DFT-r2SCAN gives HgZn3Te2S2 (Cm) (remark: doubtful) a direction-averaged hole mass mh (harmonic mean) of 0.475 m_0.